Computed values

Task: estimate the r²SCAN+rVV10 result for P213 CoSi(100) on Ia-3 In2O3(100).
Answer: shortest interatomic distance across the interface 1.67 Å

Q: What does r²SCAN+rVV10 give for tetragonal ditantalum silicide (211) on a zinc-blende zinc telluride (100) substrate?
A: The shortest interatomic distance across the interface is 2.53 Å and the interface dipole is -1.39 eV.

Task: estimate the r²SCAN+rVV10 result for fcc actinium (100) on a rhombohedral La$_{4}$Ti$_{3}$O$_{12}$ (10$\bar{1}$4) substrate.
Answer: shortest interatomic distance across the interface 2.39 Å and interface dipole 0.87 eV

Q: What does r²SCAN+rVV10 give for hexagonal Pd$_{2}$Ge (10$\bar{1}$1) on a rock-salt sodium iodide (110) substrate?
A: The shortest interatomic distance across the interface is 2.69 Å and the interface dipole is 0.82 eV.